First-principles data

Formula & Case & Functional & Remark & 0→1 transition wavenumber (Morse oscillator estimate) [1/cm] \\
\hline
α-cristobalite SiO$_{2}$(101) slab bearing 4.9 single silanols (≡Si-OH) per square nanometer of surface & band of the O-H stretch of weakly hydrogen-bonded OH bonded to Si (the lower in wavenumber of 2 such; one mode per cell) at the reacting site before the step O-H* + BCl3 → O-BCl2* + HCl, 1.6 nm² surface cell & r2SCAN+rVV10 & such values missed their lab check in r2SCAN+rVV10; rough for a hydrogen-bonded group & 3500 \\